{"formula": "initially bare monoclinic ZrO2 (-111) surface at a HBr coverage of 1.5 nm⁻²", "case": "1.33 nm² cell", "xc": "r2SCAN+rVV10", "remark": "from a provisional projection", "bond-averaged Br-Zr ICOHP for added Br atoms with Zr coordination number 1 [eV]": -2.88, "mean ICOBI per Br–Zr bond, added Br with 1 Zr neighbors": 0.52}